First-principles data

Calculations on calcite-type gallium borate (-1.5% uniaxial strain along [1-100], other dimensions held) with PET-OMAD-S (machine-learned potential) yield an energy relative to the unstrained structure of 2.551 meV/atom and a σ_uniaxial (tensile > 0) of -6.388 GPa.

Calculations on W4Se7Te in P3m1 (+2% biaxial strain in the (0001) plane) with GFN1-xTB (tight binding) yield an energy relative to the unstrained structure of 8.932 meV/atom and a ⟨σ_∥⟩ (tension positive) of 3.653 GPa.

Calculations on cubic LaAlO3 in Pm-3m (-2% uniaxial strain along [001]) with PBE+D3 yield an energy relative to the unstrained structure of 4.149 meV/atom and a σ_uniaxial (tensile > 0) of -6.127 GPa.

Calculations on PtCu in P3m1 (+0.75% biaxial strain in the (0001) plane) with CHGNet 0.3.0 (machine-learned potential) yield an energy relative to the unstrained structure of 1.173 meV/atom and a ⟨σ_∥⟩ (tension positive) of 1.751 GPa.